La6Ge2PTe3 (space group C2/m)
functional: r²SCAN+rVV10
width of the energy range where the principal components of Re ε differ in sign: 0.00 eV
mean interband ε″ (800–2500 nm): 5.5